Ti4AlSi3 (space group Pm) by DFT (LDA) (remark: doubtful: it includes the strain energy of another functional's geometry) => formation energy -0.7 eV atom⁻¹
InAlY2N4 (space group Pmm2) by revPBE => formation energy -1.0 eV atom⁻¹
BiPd6Sb3Se4 (space group Cm) by DFT-r2SCAN (remark: doubtful: it includes the strain energy of another functional's geometry) => formation energy -0.4 eV atom⁻¹
MoW3S7Te (space group Cm) by r²SCAN+D3(BJ) => formation energy -0.9 eV atom⁻¹